First-principles data

Crystal  Symmetry  System  Functional  Remark  Result
Al2CaAs2  R-3m, #166  -  LDA  doubtful: the gap is so narrow that the bands may be crossed or inverted  calculated smallest direct gap 0.775 eV
NbSe2Cl2  -  nanosheet, uniaxially strained in-plane by +1%, normal to a shortest lattice vector  r²SCAN  -  energy relative to the unstrained cell 0.536 meV/atom; uniaxial stress, positive in tension 0.558 N/m
Ga2SrAs2  P6_3/mmc, #194  -  optB88-vdW  -  energy of formation -0.7 eV/atom
Au3V  P6_3/mmc, #194  -  rSCAN  -  net moment 0.0 μB/atom
ordered Sr0.5Ca0.5AuAl  P-3m1, #164  -  GGA-PBEsol  -  energy of formation -0.6 eV/atom
Al2LuMg3N3O3  C2/m, #12  -  r²SCAN  doubtful  hole mass (harmonic mean over directions) 0.473 m_e
ordered InSbS1.5Te1.5  P2/m, #10  shear strain of +2.4% between the [100] and [010] directions  LDA  -  density of states within about 0.2 eV of the Fermi level 0.239 states/eV per atom
Ni6Fe6CoMn3  I4mm, #107  under uniaxial strain of +1.5% in the [001] direction  r²SCAN  -  volume 12 Å³/atom